Cr₄NbV₃ (P4/mmm) / DFT-r2SCAN / site moments (Nb): -0.34 μB / site moments (Cr): 1.78 μB